DFT results

[r2SCAN+rVV10] CH2-bridged OSG (SiCOH) with CH2 at 25% of the bridging sites (modeled as Si32C16O48H32), one Ar atom, at one cell's lowest site, centred 2.8 Å from the nearest atom of the undisturbed glass, closest contact Ar to H 2.83 Å (remark: not checked against measurements; the glass is a bond-switching model): solution energy (relative to the free gas, negative if bound) = -0.23 eV, zero-point correction to the dissolution energy = 0.00 eV
[ωB97M-V//ωB97X-D3(BJ)] gas-phase ion-pair formation e⁻ + AlCl3(NCMe) → AlCl2(NCMe)⁺ + Cl⁻ + e⁻, NCMe: acetonitrile (remark: not checked against measurements): minimum energy thermochemically required for the reaction at 0 K = 7.39 eV
[B3LYP-D4/C-PCM with 12 explicit outer waters] monoanion [AsOCl(OH)]⁻ in water solution, trigonal pyramidal, singlet: mean As–Cl bond distance = 2.458 Å, average As–O distance to the oxo ligands = 1.700 Å, mean As–OH bond distance = 1.807 Å, number of hydrogen bonds donated to outer-sphere water molecules = 1, H-bond count with outer waters (solute as acceptor) = 4
[PBE0-D3(BJ)//ωB97X-D3(BJ)] gaseous TiO, name: titanium monoxide (remark: the singlet is spin-contaminated, so the true gap is probably about twice this): E(singlet) − E(triplet) = 0.34 eV
[optB88-vdW//rev-vdW-DF2] cleavage of adsorbed CH3CCH3 into adsorbed CH3CCH2 and one H adatom on the Si-terminated (021) face of TiSi2 in the C49 structure (lattice constants ordered a < c < b) (remark: not checked against measurements): reaction energy at infinite separation of the adsorbed species = -0.25 eV
[PBEsol] P solute at the Σ9(221)[1-10] STGB in fcc Rh, one solute atom per 0.87 nm² (remark: only its sign in r2SCAN was checked against measurements): Rice-Wang ΔW_sep per solute, most favorable free-surface site on either side of the fracture (< 0 embrittling) = -0.53 eV
[PBEsol ΔSCF on r2SCAN+rVV10 geometries] β-Si3N4(0001) with 6.0 NH2 and 6.0 NH per nm², O atom (bonded to C and Hf; accepting an H bond from N; one of 4 alike) of intact adsorbed Hf(OiPr)4, coverage 0.67 per nm² (remark: its lab check passed, but had no case like this): O 1s core-level binding energy (CLBE, from the surface's pre-adsorption vacuum level, aligned to one measured peak) = 535.06 eV
[LC-ωPBE-D3(BJ)/SMD//B3LYP-D4 with no outer waters and a literature proton hydration energy] proton dissociation step [WO(OH)2(H2O)3]^2+ <=> [WO2(OH)(H2O)3]^+ + H^+ in water (remark: the same calculation in ωB97M-V/SMD missed its lab check; the method's mean absolute error on like measurements is 4.1 log units): pKa value at 25 °C = -11.5
[r²SCAN] a-InGaO (In:Ga = 1:1), O atom (bonded to 2 In and 2 Ga; to 1 In and 2 Ga without the defect; 3.62 Å from the defect) at an O vacancy (charge +2; the missing O was bonded to 2 In and 1 Ga; nearest metals In at 2.1 Å, Ga at 2.5 Å, In at 2.6 Å, In at 3.2 Å and In at 3.3 Å) (remark: such values missed their lab check; a learned potential made the glass; includes a lasting rearrangement of the glass; the sign means little, as η is near 1): NQCC C_Q for ¹⁷O = 2.10 MHz, η (EFG) = 0.94
[HSE06] N on O's site in amorphous In-Ga-Zn oxide (In:Ga:Zn = 4:1:1), at an O site originally bonded to Ga at 1.85 Å, Ga at 1.87 Å, In at 2.13 Å, Fermi level at the conduction band minimum, against ½N2 and ½O2 (remark: a learned potential made the glass; not checked against measurements, and a related check on crystals missed; one site in one model): E_f (q = +1) = 5.60 eV, E_f (q = -1) = 4.27 eV
[LDA] Te-doped t-ZrO2 (P42/nmc, 6.25% Te on cation sites), stress-free, one quasi-random Zr30Te2O64 cell (remark: the same calculation in r2SCAN+rVV10 missed its lab check): total energy relative to the ferroelectric orthorhombic phase (Pca21) = 28.3 meV per formula unit
[rev-vdW-DF2] Al(CH3)3Cl adsorbed on the Al-terminated Al3Ti(110) surface: net QTAIM charge on the adsorbate = -0.86 e, adsorbate-induced work function change, one adsorbate per 1.4 nm² = -0.05 eV, highest-frequency harmonic mode of the adsorbate = 3091 cm-1
[scalar-relativistic r2SCAN] isolated neutral He–In atom pair, lowest electronic state found, the interaction energy over the bare nuclei's repulsion (remark: not checked against measurements): screening function at an interatomic distance of 0.07 Å = 0.566, screening function at an interatomic distance of 0.1 Å = 0.469, screening function at an interatomic distance of 0.125 Å = 0.404, screening function at an interatomic distance of 0.15 Å = 0.353, screening function at an interatomic distance of 0.2 Å = 0.279, screening function at an interatomic distance of 0.25 Å = 0.227
[r2SCAN-D4/SMD//B3LYP-D4 with no outer waters] the aqueous equilibrium [Sc(H2O)7]³⁺ + C2H4NO2⁻ ⇌ [Sc(C2H5NO2)(OH)(H2O)4]²⁺ + 2 H2O, ligand, in any protonation state: glycinate (remark: the same calculation in ωB97M-V/SMD missed its lab check; the method's mean absolute error on like measurements is 8.8 log units): common logarithm of the equilibrium binding constant at 25 °C = 19.2
[rev-vdW-DF2] W in place of one Ta atom 1.3 Å below the Al-terminated Al3Ta(110) surface (remark: this method missed its lab check on pure metals): E_sub (W replacing Ta, solid W and Ta as references) = 0.68 eV, solute segregation energy (zero at the corresponding site 4.0 Å deep, negative where this site is more stable) = 0.08 eV
[PBE0-D3(BJ)//ωB97X-D3(BJ)] gas-phase dissociative electron attachment e⁻ + InEt2 → InEt + C2H5⁻ (remark: not checked against measurements): minimum energy thermochemically required for the reaction at 0 K = 1.31 eV
[HSE06] diamond cubic Si (Fd-3m, #227), Sc at an interstitial site (Sc(i)), charge +2, spin 1/2, about C3v symmetry: total net spin on scandium atoms = 0.35 electrons, total net spin on silicon atoms = 0.65 electrons
[rev-vdW-DF2] SiO2(101) (α-cristobalite, 4.9 single silanols/nm²), band of the O-H stretch of hydrogen-bonded OH bonded to Si (one mode per cell) at the reacting site after the step O-HfCl3* + NH3 → O-HfCl2(NH2)* + HCl (earlier: HfCl4 binds at O-H and loses Cl as HCl), 1.6 nm² cell (remark: not checked against measurements; the product may have lower forms): IR intensity per cell with the field normal to the surface = 330 km/mol
[r2SCAN on HSE06 geometries] InGaZnO4 (P2/m), P on O's site, Ga and Zn ordered in rows, charge 0, spin 1/2, on the O site with 2 Ga and 2 Zn at a mean 2.03 Å, about Cs symmetry (remark: this charge is never the stable one): total net spin on gallium atoms = 0.00 electrons, total net spin on indium atoms = 0.00 electrons, total net spin on oxygen atoms = 0.34 electrons, total net spin on phosphorus atoms = 0.55 electrons, total net spin on zinc atoms = 0.11 electrons
[r2SCAN+rVV10] zinc blende AlN with Er on 25% of the cation sites, stress-free, one quasi-random Al36Er12N48 cell: effective coordination number of Al = 4.0, average bond length of Al = 1.915 Å, effective coordination number of Er = 4.0, average bond length of Er = 2.192 Å, effective coordination number of N = 3.6, average bond length of N = 1.944 Å
[r2SCAN+rVV10] clean TiN(100), inhibitor layer of 1-octanethiol (bound by OctSH → C8H17S* + ½ H2), 1.78 nm² cell, 0.6 molecules per nm²: covered area fraction (van der Waals spheres) = 0.31, D_max of the openings in the layer = 8.6 Å, average height of each molecule's highest atom above the surface = 4.4 Å
[PBEsol] W (Im-3m, #229), kink in the [001]-oriented step on the (110) surface, unreconstructed, from the vicinal (10 5 -1) surface with kinks 7.9 Å apart and terraces 6.7 Å wide, for the W atom with 7 neighbours within 3.28 Å: displacement Δz from the ideal bulk site along the outward normal of the vicinal surface = -0.22 Å, average relative bond-length change Δd/d_bulk = -3.7 %, centre of the occupied d band (ε_d − E_F) = -2.17 eV
[LAK on r2SCAN geometries] amorphous phase of In-Ga-Zn-O with 3:1:2 cation stoichiometry, O atom (bonded to 2 In and 1 Ga; 3.11 Å from the defect) at interstitial H (charge -1; as a hydroxyl; nearest metals In at 2.3 Å, In at 2.4 Å, In at 2.4 Å, In at 2.8 Å and In at 2.9 Å) (remark: such values missed their lab check; a learned potential made the glass; it may ionize in a larger cell; metals trap two of the electrons, and in HSE06 such forms are almost never as stable as charge +1): NQCC C_Q for ¹⁷O = 5.09 MHz
[optB88-vdW on rev-vdW-DF2 geometries] bare Cu(111), ordered monolayer of the alkyne C14H26 (R-C≡CH → RCC* + ½ H2, R = dodecyl) (remark: not checked against measurements; a small difference, which magnifies errors): differential reaction energy per molecule from 3.64 to 4.55 molecules/nm² (negative = favorable) = -2.0 eV, differential reaction energy per molecule from 4.55 to 5.21 molecules/nm² (negative = favorable) = -1.7 eV